{"formula": "H-covered Si0.5Ge0.5(001)-2×1, strained to the lattice of Si (−2.0%)", "case": "reaction H* + H* → H2(g) (recombinative desorption) at neighbouring atoms of two dimers in one row (Si-H and Si-H), 2.36 nm² cell", "xc": "transition-state theory on r2SCAN+rVV10", "remark": "this method missed its lab check on barriers; one random arrangement of the alloy", "log₁₀ of the first-order rate constant for barrier crossing at 400 °C, in s⁻¹": -3.2, "log₁₀ of the first-order rate constant for barrier crossing at 600 °C, in s⁻¹": 0.9, "log₁₀ of the first-order rate constant for barrier crossing at 800 °C, in s⁻¹": 3.4, "log₁₀ of the first-order rate constant for barrier crossing at 1000 °C, in s⁻¹": 5.2}
{"formula": "α-cristobalite SiO2(101) with single silanols (one OH per surface Si) at 4.9 per nm²", "case": "reaction O-Hf(C5H5)(NMe2)2* + NH3 → O-Hf(NH2)(NMe2)2* + CpH (co-reactant's ligand exchange; following O-H* + HfCp(NMe2)3 → O-Hf(C5H5)(NMe2)2* + HNMe2; the grafted Hf is bonded to one O of the surface), 1.63 nm² cell", "xc": "transition-state theory on ωB97M-V//r2SCAN+rVV10", "remark": "r2SCAN+rVV10 missed its lab check on barriers; a barrierless path may exist; a higher saddle may lie on the way; the products lie above the transition state", "log k (base 10, s⁻¹) referenced to the adsorbed state, T = 300 °C": -1.2, "log k (base 10, s⁻¹) referenced to the adsorbed state, T = 400 °C": 0.9}
{"formula": "2×1-reconstructed Si(100) with each dimer atom terminated by one H", "case": "reaction Si-H* + AlEt3 → Si-AlEt2* + C2H6 (ligand exchange on a hydrogen-ended surface), 1.18 nm² cell", "xc": "transition-state theory on HSE06-D3(BJ)//r2SCAN+rVV10", "remark": "not checked against measurements", "log k (base 10, s⁻¹) referenced to the adsorbed state, T = 100 °C": 1.4, "log k (base 10, s⁻¹) referenced to the adsorbed state, T = 200 °C": 3.7, "log k (base 10, s⁻¹) referenced to the adsorbed state, T = 300 °C": 5.3, "log k (base 10, s⁻¹) referenced to the adsorbed state, T = 400 °C": 6.3}
{"formula": "β-Si3N4(0001) surface terminated with 6.0 F and 6.0 NH per nm²", "case": "ligand transfer F* + Si(CH3)4 → CH3* + SiF(CH3)3, which hands CH3 to a top Si atom (originally bonded to 3 N and 1 F), 1.50 nm² cell", "xc": "transition-state theory on ωB97M-V//r2SCAN+rVV10 with a CCSD(T) cluster correction", "remark": "r2SCAN+rVV10 missed its lab check on barriers; a lower path may exist", "common logarithm of the elementary-step rate constant in s⁻¹ at 150 °C, referenced to the adsorbed state": -30.3, "common logarithm of the elementary-step rate constant in s⁻¹ at 250 °C, referenced to the adsorbed state": -22.1, "common logarithm of the elementary-step rate constant in s⁻¹ at 350 °C, referenced to the adsorbed state": -16.5}
{"formula": "Mo(110) whose terrace holds 3.6 Br atoms per nm²", "case": "etch step *MoBr3 + *Br → MoBr4(g) (the Mo is an adatom, and takes Br from the terrace), 1.12 nm² cell", "xc": "transition-state theory on RPBE//r2SCAN+rVV10", "remark": "not checked against measurements; the products lie above the transition state", "log10 of the first-order rate constant in s⁻¹ for barrier crossing from an intermediate at 25 °C": 6.9, "log10 of the first-order rate constant in s⁻¹ for barrier crossing from an intermediate at 250 °C": 9.1, "log10 of the first-order rate constant in s⁻¹ for barrier crossing from an intermediate at 600 °C": 10.3}